Compound, Symmetry, Case, Theory, Remark, Result
LaNiRhSn2, P4/nmm, -4.5% biaxial strain in the (001) plane, r2SCAN+rVV10, -, theoretical VBM–CBM gap 0.00 eV
Pt5Yb, "P6/mmm, No. 191", uniaxial strain ∥ [0001]: +0.8%, r²SCAN, doubtful: two programs disagree under PBEsol, density of states within about 0.2 eV of the Fermi energy 0.565 states/eV per atom
InGaP2, R3m, R3m order with 12% unlike pairs, SCAN+rVV10, doubtful: it includes the strain energy of another functional's geometry, energy measured from that of the R3m ordering with an unlike-pair fraction of 25% -0.164 meV per atom
AuBi2Zr6, "P-62m, No. 189", -, HSE, -, density of states within about 0.2 eV of the Fermi energy 0.481 states/eV per atom
RbCdSbCl6, P312, +1.2% biaxial strain in the (0001) plane, HSE, -, volume per atom 33.8 Å³/atom
Pb5Se2Te3, Immm, -, HSE, -, theoretical VBM–CBM gap 0.96 eV
Fe2NbNi5, "I4/mmm, No. 139", fixed CrFe2Ni5 cell, rev-vdW-DF2, -, density of states within about 0.2 eV of the Fermi energy 0.925 states/eV per atom; spin polarization near the Fermi level -58.81 %; largest local magnetic moment (spin contribution) 2.101 μB
Ti4Ni, I4/m, -, SevenNet-0 (machine-learned potential), -, elastic stiffness c44 31.57 GPa; isotropic Poisson ratio (VRH) 0.413; longitudinal sound velocity v_l (polycrystalline) 5.340 km/s; polycrystalline transverse sound velocity 2.052 km/s; elastic-constant Debye temperature T_D 278.4 K
Ca2TlGaN2, P4mm, -, GGA-PBEsol, -, R at 589 nm 28.85 %; refractive index at a wavelength of 589 nm 2.266; imaginary part of the refractive index at 589 nm 1.440; refractive index at a wavelength of 193 nm 1.338; imaginary part of the refractive index at 193 nm 1.571
InGaPSb, R3m, "+3% uniaxial strain along [11-20], other dimensions held", HSE, -, theoretical VBM–CBM gap 0.00 eV
AlB5N4P2, "P-6m2, No. 187", -, rVV10, -, heat of formation -0.11 eV/atom
CoIr2Zn, "P4mm, No. 99", -, GGA-PBEsol, -, element-resolved orbital moment for the most magnetic element 0.051 μB; G_VRH 125.7 GPa; Hill Young's modulus E_H 321.6 GPa; elastic stiffness c11 475.5 GPa; elastic stiffness c12 111.0 GPa; elastic stiffness c13 193.3 GPa
La2Ni3Pd4, "Fmmm, No. 69", -, GGA-PBEsol, -, softest optical mode frequency at q = 0 (negative if unstable) 32.43 cm⁻¹
FeHfNi6, "P4/mmm, No. 123", uniaxial strain ∥ [001]: -1%, r²SCAN, -, density of states within about 0.2 eV of the Fermi energy 0.528 states/eV per atom; spin polarization near the Fermi level -63.64 %; largest local magnetic moment (spin contribution) 3.264 μB
BGaN2, "P3m1, No. 156", (0001) in-plane biaxial strain of -2%, HSE, -, theoretical VBM–CBM gap 4.58 eV
Mo2Si, "P-31m, No. 162", -, GGA-PBEsol, -, volume per atom 17.3 Å³/atom
Ga7InSSe7, "P3m1, No. 156", pressurized to 3 GPa, PBEsol+D3, -, theoretical smallest direct gap 0.827 eV
Al3AsIn2Sb4, "R3m, No. 160", -, GGA-PBEsol, -, bulk elastic modulus 51 GPa
WAu3Ni, C2/c, -, r²SCAN, -, density of states within about 0.2 eV of the Fermi energy 0.651 states/eV per atom
AlCuV, "P4/nmm, No. 129", (100) in-plane biaxial strain of -1.5%, GGA-PBEsol, -, volume per atom 12.9 Å³/atom
Be3STe3Zn, "Imm2, No. 44", Cm atomic arrangement with 42% mixed pairs, HSE12, -, theoretical VBM–CBM gap 2.81 eV
alpha-quartz silica, -, -, rSCAN, doubtful: it includes the strain energy of another functional's geometry, ΔE relative to P6222 -14.52 meV per atom
Hf2MgN, "R-3m, No. 166", initial space group C2/m, GGA-PBEsol, -, volume per atom 16.8 Å³/atom
Mo3S2Se4Te2Ti, "P3m1, No. 156", -, rev-vdW-DF2, -, volume per atom 21.0 Å³/atom
Au2Ca4Se, "P21/m, No. 11", -, r²SCAN, -, volume per atom 30.6 Å³/atom
Ga2Na2S3Se, "R3m, No. 160", -, r2SCAN+D3(BJ), -, density of states within about 0.2 eV of the Fermi energy 0.689 states/eV per atom
BeHg3S2Se2, "Cmm2, No. 35", -, PET-MAD-S 1.6 (machine-learned potential), -, bulk elastic modulus 58 GPa
manganese hexafluorotitanate (MnTiF6), "P-1, No. 2", (010) in-plane biaxial strain of -2%, HSE, doubtful, direction-averaged hole mass m_h (harmonic mean) 1.882 m_0
Au8Ta, "I4/mmm, No. 139", -, TM, -, density of states within about 0.2 eV of the Fermi energy 0.398 states/eV per atom
CoIn2, Fm-3m, -, HSE, "doubtful: a missing or small moment may come from starting with too little spin, or none", density of states within about 0.2 eV of the Fermi energy 0.546 states/eV per atom; average Fermi velocity 7.956 10⁵ m/s; G_VRH 45.27 GPa; Hill Young's modulus E_H 117.3 GPa; elastic stiffness c11 166.8 GPa; elastic stiffness c12 60.07 GPa
La4SnSbTe2, P2/m, -, r²SCAN, -, density of states within about 0.2 eV of the Fermi energy 0.326 states/eV per atom; G_VRH 30.09 GPa; Hill Young's modulus E_H 75.93 GPa; isotropic Poisson ratio (VRH) 0.262; longitudinal sound velocity v_l (polycrystalline) 3.878 km/s; polycrystalline transverse sound velocity 2.203 km/s
O5TiW, "Pmc21, No. 26", uniaxial strain ∥ [100]: -0.75%, GGA-PBEsol, -, strain energy 0.467 meV per atom; longitudinal stress in uniaxial tension (+) or compression (−) -1.018 GPa